Q: What does revPBE give for Pb substituting for Hf (next to 3 C and 3 N) in CrHf2CN2 (space group P3m1) (12.5% Pb)?
A: The DOS within ~0.4 eV of EF is 0.229 states/eV per atom, the spin polarization near the Fermi level is -17.12 %, the total magnetic moment per cell is 9.358 Bohr magnetons and the largest local magnetic moment (spin contribution) is 2.457 Bohr magnetons.

Task: estimate the DFT (LDA) result for an ultrathin sheet of CuSnO2 (space group P4mm) (2 monolayers).
Answer: cleavage energy 0.45 J/m^2